DFT results

Compound; Space group; Case; Method; Remark; Result
PbY4Ti3O14; R-3m; (20-25) face; r²SCAN; may be polar; surface energy γ 1.25 J/m^2
Ta3MoS8; P63/mmc; -; r2SCAN+rVV10; -; ΔE_f -1.15 eV per atom
L10 VIr; P4/mmm; (101) surface; r²SCAN; -; work function 4.55 eV
Sc4In2O9; P-3c1; -; r²SCAN; -; magnetic moment 0.00 Bohr magnetons per atom
Zr32SiTe31; Cm; -; r²SCAN; -; ΔE_f -0.99 eV per atom
Cu2HfSn; Fm-3m; (110) surface; RPBE; -; RPBE-calculated nitrogen adsorption energy ΔE_N* -1.71 eV
Ni3Pt4Al; I4/mmm; -; r²SCAN; -; "density ρ 15.29 g/cc; energy relative to competing phases 6 meV/atom; cohesive energy of the solid 5.45 eV per atom; DOS at E_F 0.79 per eV per atom"
orthorhombic cesium calcium iodide; -; -; r2SCAN+rVV10; -; ΔE_f -1.84 eV per atom
HoOs2; P63/mmc; -; r²SCAN; -; ΔE_f -0.39 eV per atom
Nb3Se2; P-3m1; -; rev-vdW-DF2; -; "density ρ 7.15 g/cc; energy relative to competing phases 268 meV/atom; DOS at E_F 0.65 per eV per atom"
Eu2GaSi; Amm2; -; r2SCAN+rVV10; -; B_0 47 GPa
LaTi2Ir2; I4/mmm; -; r²SCAN; -; B_0 142 GPa
Ti2As; I4/mmm; -; r²SCAN; -; B_0 144 GPa
HgInAsSe; R3m; -; r²SCAN; -; mean atomic volume 29.0 Å3/atom
Ta3Os2; I4/mmm; (105) face; r²SCAN; -; surface energy γ 2.33 J/m^2
CaAl2Te4; P4/nbm; -; HSEsol; -; "calculated minimum direct band gap 2.00 eV; density ρ 4.71 g/cc"